Computed values

Crystal	Space group	Method	V/N [Å³ per atom]
tetragonal IrRhTaZn	I4̄m2, no. 119	DFT-PBEsol	14.5